DFT results

PBEsol on HSE06 geometries gives a silver–aluminum defect pair (Ag_Zn–Al_Zn) in OZn (charge +1, spin 1/2, about C1 symmetry, nucleus: Zn with 4 O at 1.95 to 2.03 Å, 3.35 Å from the atom with the most spin) (remark: the isotropic part lacks core polarization) a ⁶⁷Zn Fermi contact parameter a of -6.33 MHz and an axial component (A∥ − A_iso)/2 of the ⁶⁷Zn hyperfine tensor of -1.44 MHz.